Calculated properties

According to r2SCAN, a Zn atom (bonded to 4 O and 1 H; to 4 O without the defect; 1.74 Å from the defect) at interstitial H (charge -1; as H on metal; nearest metals Zn at 1.6 Å, Zn at 1.7 Å, Zn at 3.0 Å, Ga at 3.1 Å and Zn at 3.2 Å) in InGaZnO4 in the amorphous state (remark: not checked against measurements; a learned potential made the glass; usually not the lowest form at this charge; without the cell's charged background, about 0.2 eV higher per unit of positive charge; with the core hole its sign may differ) has an initial-state ΔBE(Zn 1s) vs. the Zn mean in the defect-free film of 0.14 eV and a defect-induced initial-state shift in the Zn 1s binding energy of the same atom of 0.08 eV.